Calculated properties

With DFT-r2SCAN, we obtain for Mg2 Sc1 Zn1 (space group Cmcm, No. 63) a free-carrier plasma frequency of 4.10 eV, an RMS Fermi velocity of 4.81 ×10⁵ m/s, a ρ·λ of 15.2 ×10⁻¹⁶ Ω m², a minimum plasma frequency of 3.81 eV, a maximum plasma frequency of 4.29 eV and a ρλ along the most favorable axis of 14.1 ×10⁻¹⁶ Ω m². Calculations on Al2 Cu1 Yb1 (space group R-3m, No. 166) with DFT-r2SCAN yield a free-carrier plasma frequency of 3.62 eV, an RMS Fermi velocity of 3.67 ×10⁵ m/s, a ρ·λ of 14.9 ×10⁻¹⁶ Ω m², a minimum plasma frequency of 3.34 eV, a maximum plasma frequency of 3.75 eV and a ρλ along the most favorable axis of 14.3 ×10⁻¹⁶ Ω m². Calculations on Bi5 In1 La8 (space group I-4, No. 82) with r2SCAN+rVV10 yield a free-carrier plasma frequency of 1.36 eV, an RMS Fermi velocity of 1.79 ×10⁵ m/s, a ρ·λ of 51.0 ×10⁻¹⁶ Ω m², a minimum plasma frequency of 1.24 eV, a maximum plasma frequency of 1.42 eV and a ρλ along the most favorable axis of 47.2 ×10⁻¹⁶ Ω m². Calculations on La4Ni2Zn3 (space group C2/m) with DFT-r2SCAN yield a free-carrier plasma frequency of 2.73 eV, an RMS Fermi velocity of 2.91 ×10⁵ m/s, a ρ·λ of 20.8 ×10⁻¹⁶ Ω m², a minimum plasma frequency of 2.64 eV, a maximum plasma frequency of 2.80 eV and a ρλ along the most favorable axis of 19.6 ×10⁻¹⁶ Ω m².